First-principles data

[HSE] SiO2 on Si(001), O atom (bonded to 2 Si at 1.61 to 1.65 Å with an angle of 153°; 3.5 Å from the defect's centre; 0.4 Å into the amorphous SiO2 from the interface) at a Si dangling bond (backed by three Si) (charge 0; spin moment 1 μB; 0.8 Å into the Si from the interface) in a stack (remark: one small model of the interface): O IAO charge (ground state) = -0.90 e
[HSE] bilayer of a-Al₂O₃ on top of a-SiO₂, O atom (bonded to 1 O at 1.48 Å and 2 Al at 1.86 to 2.08 Å; 2.8 Å from the defect's centre; 0.5 Å into the amorphous Al2O3 from the interface) at interstitial O (charge 0; 0.4 Å into the amorphous SiO2 from the interface) in a stack (remark: one small model of the interface; includes a wider rearrangement of the stack; atoms move off their sites; a lower structure may be missing): O IAO charge (ground state) = -0.45 e
[HSE] bilayer of a-ZrO₂ on top of a-Al₂O₃, O atom (bonded to 3 Al at 1.73 to 1.87 Å; 2.7 Å from the defect's centre; 5.7 Å into the amorphous Al2O3 from the interface) at an O vacancy (charge 0; 4.2 Å into the amorphous Al2O3 from the interface) in a stack (remark: one small model of the interface): O IAO charge (ground state) = -0.91 e
[HSE] bilayer of a-HfO₂ on top of a-InGaZn₄O₇, O atom (bonded to 1 Ga at 1.85 Å, 1 Zn at 2.02 Å and 2 In at 2.25 to 2.27 Å; 2.3 Å from the defect's centre; 3.2 Å into the amorphous InGaZn4O7 from the interface) at a Zn vacancy with added H (charge -1; 1.4 Å into the amorphous InGaZn4O7 from the interface) in a stack (remark: one small model of the interface; includes a wider rearrangement of the stack; the passivant doesn't stay bonded at the defect): O IAO charge (ground state) = -0.93 e